Computed values

crystal, case, theory, remark, Al segregation energy with respect to the middle of the slab (negative values favor segregation) [eV per Al]
"freestanding (0001)-oriented film of wurtzite GaN (P63mc, 7 cation layers thick)", "2×2 supercell, 3 × (OH⁻ on the +P face, H⁺ on the −P face), 1 Al_Ga per 35 Å² cell in the outermost +P cation layer", PBEsol on r2SCAN+rVV10 geometries, the same calculation in r2SCAN+rVV10 missed its lab check, -0.542
a free-standing (111) film of 6 cation layers cut from polar orthorhombic (Pca21) ZrO2, "polar axis c, with 1 × (OH⁻ added on the positive face and H⁺ added on the negative face), doped with 2 Al for Zr and 1 O vacancy per 46 Å² cell, dopants in the outermost cation layer at the polarization's negative face", PBEsol on r2SCAN+rVV10 geometries, the same calculation in r2SCAN+rVV10 missed its lab check; includes a lasting rearrangement of the host, -0.527